Formula & Symmetry & Case & Functional & Result \\
\hline
Zn3STe2 & C222, #21 & -2.25% biaxial strain in the (001) plane & PBEsol+D3(BJ) & theoretical E_gap 0.22 eV \\
ZnSnSe2 & - & nanosheet & DFT (LDA) & theoretical direct gap Eg,dir 1.290 eV \\
Mo3Se4Te2 & P3m1, #156 & at 1 GPa & HSE06+D3 & V/N 21.7 Å^3/atom \\
Fe6GaIn & P4/mmm & - & DFT-r2SCAN & elastic tensor component C13 128.7 GPa; elastic tensor component C33 169.7 GPa; elastic tensor component C44 112.2 GPa; largest atomic spin magnetic moment 2.695 Bohr magnetons; isotropic Poisson ratio (VRH) 0.342 \\